Simulation summary

Task: estimate the MACE-MPA-0 (machine-learned potential) result for Ba$_{2}$CMo$_{2}$O$_{5}$ (#123) (remark: without LO-TO splitting).
Answer: highest phonon wavenumber at q = 0 (without LO–TO splitting) 578 cm^-1

Q: What does DFT (PBEsol) give for BaHgIn (#194) (remark: without LO-TO splitting)?
A: The highest phonon wavenumber at q = 0 (without LO–TO splitting) is 133 cm^-1.

Task: estimate the BEEF-vdW result for PtAl4Pb (P4/mmm) (remark: without LO-TO splitting).
Answer: highest phonon wavenumber at q = 0 (without LO–TO splitting) 309 cm^-1

Task: estimate the SevenNet-0 (machine-learned potential) result for F$_{6}$RbU (#148) (remark: without LO-TO splitting).
Answer: highest phonon wavenumber at q = 0 (without LO–TO splitting) 557 cm^-1

Q: What does PET-OMat-S (machine-learned potential) give for CrHf$_{2}$N$_{4}$Nb (#119) (remark: without LO-TO splitting)?
A: The highest phonon wavenumber at q = 0 (without LO–TO splitting) is 579 cm^-1.

Task: estimate the DFT (PBEsol) result for CdNTa$_{3}$ (#63) (remark: without LO-TO splitting).
Answer: highest phonon wavenumber at q = 0 (without LO–TO splitting) 696 cm^-1

Q: What does MACE-MPA-0 (machine-learned potential) give for Sc8ZrN6 (R-3) (remark: without LO-TO splitting)?
A: The highest phonon wavenumber at q = 0 (without LO–TO splitting) is 492 cm^-1.

Task: estimate the DFT (PBEsol) result for CdMg$_{7}$S$_{6}$Se$_{2}$ (#156) (remark: without LO-TO splitting).
Answer: highest phonon wavenumber at q = 0 (without LO–TO splitting) 400 cm^-1

Task: estimate the MACE-MPA-0 (machine-learned potential) result for AuGaSe$_{4}$Sn (#82) (remark: without LO-TO splitting).
Answer: highest phonon wavenumber at q = 0 (without LO–TO splitting) 209 cm^-1

Task: estimate the SevenNet-l3i5 (machine-learned potential) result for GaNiTa (#189) (remark: doubtful: it relaxed to a cell whose proportions differ from the given one's by over 8%; without LO-TO splitting).
Answer: highest phonon wavenumber at q = 0 (without LO–TO splitting) 259 cm^-1

Q: What does MACE-MPA-0 (machine-learned potential) give for CGaMnTi (#187) (remark: without LO-TO splitting)?
A: The highest phonon wavenumber at q = 0 (without LO–TO splitting) is 548 cm^-1.

Task: estimate the PET-OMat-S (machine-learned potential) result for ordered GeSe$_{0.8}$Te$_{0.2}$ (#139) (remark: without LO-TO splitting).
Answer: highest phonon wavenumber at q = 0 (without LO–TO splitting) 163 cm^-1

Task: estimate the PET-OMat-S+D3(BJ) (machine-learned potential) result for C$_{9}$H$_{5}$N (#2) (at 1.5 GPa) (remark: without LO-TO splitting).
Answer: highest phonon wavenumber at q = 0 (without LO–TO splitting) 3162 cm^-1

Q: What does DFT (PBEsol) give for ordered In$_{0.5}$Al$_{0.5}$S (#166) (remark: without LO-TO splitting)?
A: The highest phonon wavenumber at q = 0 (without LO–TO splitting) is 391 cm^-1.

Q: What does DFT (PBEsol) give for PRu$_{6}$Sn$_{5}$ (#71) (remark: without LO-TO splitting)?
A: The highest phonon wavenumber at q = 0 (without LO–TO splitting) is 229 cm^-1.

Task: estimate the MACE-MPA-0 (machine-learned potential) result for Cu$_{3}$V (#194) (remark: not the ground state; without LO-TO splitting).
Answer: highest phonon wavenumber at q = 0 (without LO–TO splitting) 227 cm^-1